[r2SCAN meta-GGA] Ag2Pd3Sn (C2/m), (010) surface, 8.3 Å film: avg. NN distance rNN = 2.740 Å, film thickness (nucleus to nucleus) = 6.516 Å, minimum distance between any two atoms = 2.672 Å
[DFT (PBEsol)] Fe2V3 (P4/mmm, tetragonal): wavenumber of the lowest-lying optical phonon at the Brillouin zone centre (negative if imaginary) = 70.79 cm-1
[HSE12] Cu8Si (I4/mmm, tetragonal), (100) surface, t_film = 11.3 Å: density of electronic states g(E) within roughly 0.2 eV on either side of the Fermi level = 0.231 states/eV per atom
[PET-MAD-S 1.6 (machine-learned potential)] Ta5ZrC6 (Cmmm, orthorhombic): cell volume per atom = 11 A^3/atom
[TPSS] Al6P3AsSb2 (P3m1), neutral P-on-As antisite, 48-atom cell, from the pure elements (remark: doubtful: it includes the strain energy of another functional's geometry): formation enthalpy = -0.3 eV
[HSE06 hybrid DFT] Sn2Pb2SeS2Te (Amm2, orthorhombic): computed band gap Eg = 0.4 eV
[r2SCAN meta-GGA] ZrYAs (P4/nmm, tetragonal), (100) surface, t_film = 8.1 Å: surface energy γ = 1.5 J m⁻²
[SOGGA] Bi2SnCd (I-42d, tetragonal), neutral cadmium vacancy, 32-atom supercell (remark: doubtful): density of electronic states g(E) within roughly 0.4 eV on either side of the Fermi level = 0.367 states/eV per atom